First-principles data

DD-RSH-CAM predicts that In on Al's site in rhombohedral LaAlO3 [R-3c] (remark: this charge state isn't settled) has a minimum In–O interatomic distance in charge state +2 of 1.97 angstrom and a Δr(In) from the lattice site, q = +2 of 0.23 angstrom.
LAK on r²SCAN geometries gives a Ga atom (bonded to 5 O; 2.45 Å from the defect) at interstitial H (charge +1; as a hydroxyl; nearest metals In at 2.3 Å, Ga at 2.4 Å, Ga at 2.7 Å, In at 3.0 Å and In at 3.2 Å) in amorphous indium-gallium oxide (2:1 In:Ga) (remark: such values missed their lab check; a learned potential made the glass) a ⁷¹Ga quadrupole coupling C_Q (eQV_zz/h) of -17.8 MHz.
rev-vdW-DF2//r²SCAN+rVV10 gives the etch reaction AlF3(s) + H2O(g) → AlF2(OH)(g) + HF(g) of AlF3 (bulk) [R-3c] (remark: only r2SCAN+rVV10 has a lab check's verdict) a net reaction energy per atom removed of 3.27 eV.
RPBE//r²SCAN+rVV10 predicts that the ligand transfer Cl* + Zn(CH3)2 → CH3* + ZnCl(CH3), which hands CH3 to a top Cu atom (originally bonded to 3 Cl) on CuCl(110) facet (cell area 1.60 nm²) (remark: not checked against measurements; the whole slab distorted, so it may not be the real surface) has an adsorption energy of the unreacted molecule (negative = exothermic) of 0.42 eV, an energy change from the separated reactants to the products as adsorbed, desorption not included of 0.42 eV and a reaction energy from the separated reactants to the separated products, in the surface's lowest form found of 0.11 eV.